First-principles data

DFT (LDA) run on monoclinic PtRh2ScB (P2/m), Ag_{Pt}, 1 in 6 (remark: doubtful: it includes the strain energy of another functional's geometry) finished: ΔE_sub = 1.97 eV